Calculated properties

MnAl5 (P6322)
functional: DFT-r2SCAN
field gradient Vzz (Mn): 1.35 ×10²¹ V/m²
field gradient's asymmetry (Mn): 0.03
quadrupole coupling size (Mn): 10.7 MHz
highest NQR line (Mn): 3.22 MHz

PuO(OH) (No. 11)
functional: r²SCAN shifted to the HSE06 gap
refractive index at 589 nm (nearly perpendicular to the ab plane): 2.02
refractive index at 589 nm (at 8° from a): 2.09
refractive index at 589 nm (along b): 2.16